Computed values

orthorhombic RaPb4Se5 [Immm] was studied in r²SCAN+rVV10, where its energy separation between the two highest valence bands equals 0.38 eV.
Within r²SCAN+rVV10, monoclinic TlSrVS4 [P2_1/m] is found to have an energy separation between the two highest valence bands of 0.05 eV.
Within DFT-r2SCAN, monoclinic Cs2Li2HfS4 [C2/m] is found to have an energy separation between the two highest valence bands of 0.04 eV.
Within r²SCAN+rVV10, rhombohedral K4HgBi2 [R-3m] is found to have an energy separation between the two highest valence bands of 0.00 eV.
rhombohedral Ge3Ir2Te3 [R-3] was studied in DFT-r2SCAN, where its energy separation between the two highest valence bands equals 0.83 eV.
cubic YSc3O6 [Ia-3] was studied in DFT-r2SCAN, where its energy separation between the two highest valence bands equals 0.00 eV.
rhombohedral C12H18MoN6O3 [R-3] was studied in r²SCAN+rVV10, where its energy separation between the two highest valence bands equals 0.00 eV.
Within r²SCAN+rVV10, rhombohedral Ag2AuInBr6 [R3] is found to have an energy separation between the two highest valence bands of 0.00 eV.
monoclinic titanium tetrabromide [P2_1/c] was studied in r²SCAN+rVV10, where its energy separation between the two highest valence bands equals 0.00 eV.
Within DFT-r2SCAN, orthorhombic AgVO2(SeO3) [Pbcm] is found to have an energy separation between the two highest valence bands of 0.00 eV.
orthorhombic zirconium oxide phosphate [Cmce] was studied in DFT-r2SCAN, where its energy separation between the two highest valence bands equals 0.00 eV.
orthorhombic K3LiSi4 [Pnma] was studied in DFT-r2SCAN, where its energy separation between the two highest valence bands equals 0.00 eV.
Within DFT-r2SCAN, BaSeO3 [P21/c] is found to have an energy separation between the two highest valence bands of 0.00 eV.
rhombohedral RbKCl2 [R-3m] was studied in r²SCAN+rVV10, where its energy separation between the two highest valence bands equals 0.00 eV.
Within r²SCAN+rVV10, C15H13Cl4N3Zn [Imm2] is found to have an energy separation between the two highest valence bands of 0.30 eV.
Within DFT-r2SCAN, orthorhombic Rb3AuGe4 [Pmmn] is found to have an energy separation between the two highest valence bands of 0.00 eV.
AsF3 [Pna21] was studied in r²SCAN+rVV10, where its energy separation between the two highest valence bands equals 0.32 eV.
Within DFT-r2SCAN, monoclinic Cs2Ag2PbF6 [C2/m] is found to have an energy separation between the two highest valence bands of 0.26 eV.
Within r²SCAN+rVV10, tetragonal KInI2 [P4/mmm] is found to have an energy separation between the two highest valence bands of 2.20 eV.
monoclinic RbBeP [C2/m] was studied in r²SCAN+rVV10, where its energy separation between the two highest valence bands equals 0.18 eV.
monoclinic C12H19N3O4 [Pc] was studied in r²SCAN+rVV10, where its energy separation between the two highest valence bands equals 0.00 eV.
Sc2TeS2 [Immm] was studied in r²SCAN+rVV10, where its energy separation between the two highest valence bands equals 0.42 eV.
triclinic C6H6N2O5 [P-1] was studied in r²SCAN+rVV10, where its energy separation between the two highest valence bands equals 0.00 eV.
trigonal PbBAsO5 [P3_1] was studied in DFT-r2SCAN, where its energy separation between the two highest valence bands equals 0.17 eV.